DFT results

Within PBE+D3(BJ), Al5P2As3 (R3m) is found to have an orientationally averaged effective hole mass (harmonic average) of 0.294 m_e, a G_H of 44.24 GPa, a VRH Young's modulus of 111.6 GPa, an elastic stiffness c11 of 145.8 GPa and an elastic stiffness c12 of 48.77 GPa.
PbSnO2 (P4mm) (+1% uniaxial strain along [001]) was studied in GLLB-SC (remark: doubtful), where its orientationally averaged effective hole mass (harmonic average) equals 1.984 m_e.
Within DFT (PBE), monoclinic LiFeP2O7 (P2_1) (ε = -3% along [001], all other strain components zero) (remark: not the ground state; doubtful) is found to have an orientationally averaged effective hole mass (harmonic average) of 1.666 m_e.
monoclinic CrMo3O12 (Pm) was studied in rVV10, where its orientationally averaged effective hole mass (harmonic average) equals 1.838 m_e.
tetragonal Ba3Ti2SnO9 (P4/mmm) ((100)-plane biaxial strain: +2.4%) was studied in DFT (PBE) (remark: doubtful), where its orientationally averaged effective hole mass (harmonic average) equals 1.307 m_e.
Within r2SCAN meta-GGA, rhombohedral ordered Cd0.75Zn0.25Se0.25Te0.75 (R3m) is found to have an orientationally averaged effective hole mass (harmonic average) of 0.238 m_e.
Within r2SCAN meta-GGA, tetragonal Hf3SnO8 (P-4m2) (remark: doubtful) is found to have an orientationally averaged effective hole mass (harmonic average) of 1.796 m_e.
orthorhombic YSc2InN4 (Pmm2) was studied in DFT (PBEsol), where its orientationally averaged effective hole mass (harmonic average) equals 0.365 m_e.